First-principles data

Q: What does r2SCAN+rVV10 give for aniline/Ru(101̄0) (clean surface) (coverage 1.09 per nm², intact) (remark: this method missed its lab check)?
A: The adsorption energy (negative if bound) is -3.29 eV.

Task: estimate the r2SCAN+rVV10 result for acetic acid adsorbed on GaN(0001), with three F for every four top Ga atoms (coverage 0.95 per nm², intact) (remark: not checked against measurements; the slab has an unscreened polarization field; a bond of the surface opens).
Answer: adsorption energy (negative if bound) -2.29 eV

Task: estimate the HSE06-D3//r2SCAN+rVV10 result for Si(OEt)4 adsorbed on Ge(100)-(2×1), with one OH and one H on each dimer, and every OH on the same side of the row (coverage 0.78 per nm², intact) (remark: not checked against measurements).
Answer: adsorption energy (negative if bound) -1.08 eV

Task: estimate the RPBE//rev-vdW-DF2 result for N2 adsorbed on Al/Cu-terminated θ-CuAl2(101) (remark: the same calculation in rev-vdW-DF2 missed its lab check).
Answer: adsorption energy (negative if bound) 0.03 eV and formation energy (against NH3(g) and H2(g)) 1.64 eV